DFT results

formula, theory, remark, "200 °C forward rate constant, log10(k/s⁻¹)", "300 °C forward rate constant, log10(k/s⁻¹)", "400 °C forward rate constant, log10(k/s⁻¹)", "log10 of the reverse rate constant in s⁻¹ at 300 °C, per site at unit coverages"
SiF(CH3)2* → SiFCH3* + CH3* on Mo(110), harmonic transition-state theory on r²SCAN+rVV10//rev-vdW-DF2, the same calculation in rev-vdW-DF2 missed its lab check on barriers, 7.8, 8.7, 9.3, 5.5